| Compound | Functional | Remark | Zr-C separation at the saddle point for the dissociating bond [angstrom] | net Bader charge on the adsorbate in the activated complex [e] | Zero-point energy correction to the forward activation energy [eV] |
|---|---|---|---|---|---|
| the reaction Zr(N(CH3)2)2(Cp)* → Zr(N(CH3)2)2* + (Cp)* on Al-terminated D023-ZrAl3(110) | rev-vdW-DF2 | the saddle has no imaginary mode on a rigid slab | 3.81 | -1.17 | -0.14 |